Calculated properties

tetragonal P42/nmc HfO<sub>2</sub> with Ga and Ta substituting 12.5% and 12.5% of the cations, respectively, relaxed lattice parameters and positions (zero stress), one Hf<sub>24</sub>Ga<sub>4</sub>Ta<sub>4</sub>O<sub>64</sub> SQS, no configurational averaging; LDA (remark: not checked against measurements; the tetragonal cell is distorted, and is tetragonal only on average; the cell is held, and may deform if free); average high-frequency dielectric constant ε<sub>∞</sub> 5.21
Ge-doped tetragonal Hf<sub>0.5</sub>Zr<sub>0.5</sub>O<sub>2</sub> (P42/nmc) with 25% of the cation sites substituted, relaxed lattice parameters and positions (zero stress), one Hf<sub>12</sub>Zr<sub>12</sub>Ge<sub>8</sub>O<sub>64</sub> SQS, no configurational averaging; HSE06 (remark: not checked against measurements; the tetragonal cell is distorted, and is tetragonal only on average; the cell is held, and may deform if free); average high-frequency dielectric constant ε<sub>∞</sub> 4.37
vacancy-compensated monoclinic P21/c ZrO<sub>2</sub> (6.25 cation% Al, 1.56% of O sites vacant) with the dopants in successively filled adjacent cation layers perpendicular to [010] of the polar phase, Zr<sub>30</sub>Al<sub>2</sub>O<sub>63</sub> supercell, zero stress; LDA (remark: not checked against measurements); average high-frequency dielectric constant ε<sub>∞</sub> 5.16
ZrO<sub>2</sub> (polar orthorhombic, Pca2_1) co-doped with Gd on 6.25% and Sc on 6.25% of cation sites, with charge-compensating vacancies on 3.12% of the O sublattice, relaxed lattice parameters and positions (zero stress), one Zr<sub>28</sub>Gd<sub>2</sub>Sc<sub>2</sub>O<sub>62</sub> SQS, no configurational averaging; PBEsol (remark: not checked against measurements; a more distorted form of the stress-free polar phase is lower); average high-frequency dielectric constant ε<sub>∞</sub> 5.36
monoclinic P21/c HfO<sub>2</sub> co-doped with Y (3.12%) and Nb (3.12%) on the cation sublattice, relaxed lattice parameters and positions (zero stress), one Hf<sub>30</sub>YNbO<sub>64</sub> SQS, no configurational averaging; PBEsol (remark: not checked against measurements); average high-frequency dielectric constant ε<sub>∞</sub> 5.00
ZrO<sub>2</sub>:Gd (Pca2₁, 12.5% cation-site substitution, 3.12% of O sites vacant for charge balance), (111) epitaxial film, +2% biaxial strain, alloy modeled by one Zr<sub>28</sub>Gd<sub>4</sub>O<sub>62</sub> SQS; r²SCAN+rVV10 (remark: not checked against measurements; the polar phase is strongly distorted; a more distorted form of the stress-free polar phase is lower); average high-frequency dielectric constant ε<sub>∞</sub> 4.87
P42/nmc Hf<sub>0.5</sub>Zr<sub>0.5</sub>O<sub>2</sub> containing 3.12 cation% La, 3.12 cation% Ga and compensating vacancies on 1.56% of O sites, relaxed lattice parameters and positions (zero stress), one Hf<sub>15</sub>Zr<sub>15</sub>LaGaO<sub>63</sub> SQS, no configurational averaging; r2SCAN (remark: not checked against measurements; the tetragonal cell is distorted, and is tetragonal only on average; the cell is held, and may deform if free); average high-frequency dielectric constant ε<sub>∞</sub> 4.82
t-HfO<sub>2</sub>:Sc (P42/nmc) with 6.25% Sc on the cation sublattice and 1.56% charge-compensating V_O on the O sublattice, lattice-matched to the polar phase's (111) plane under -2% biaxial strain, own minimum-energy orientation, cation disorder from a single Hf<sub>30</sub>Sc<sub>2</sub>O<sub>63</sub> SQS; LDA (remark: not checked against measurements); average high-frequency dielectric constant ε<sub>∞</sub> 5.14